First-principles data

PBE predicts that monoclinic ordered Ge₀.₅Sn₀.₅O₂ (space group P2₁/c) ((001) biaxial strain, ε∥ = +1.6%, ε⊥ = 0) (remark: without LO-TO splitting) has a top optical phonon of 705 cm⁻¹.

PBEsol+D3(BJ) gives tetragonal ordered CdTe₀.₅Se₀.₅ (space group P4̄m2) (remark: without LO-TO splitting) a top optical phonon of 193 cm⁻¹.

PW91 gives L12 Pt₃Sn (biaxial ε∥ = -2.25%, (110) plane) (remark: without LO-TO splitting) a top optical phonon of 174 cm⁻¹.

PET-OMAD-S (machine-learned potential) gives rhombohedral ordered Sn₂.₅Ge₀.₅C₂ (space group R3m) (remark: doubtful: it relaxed to a cell whose proportions differ from the given one's by over 8%; without LO-TO splitting) a top optical phonon of 613 cm⁻¹.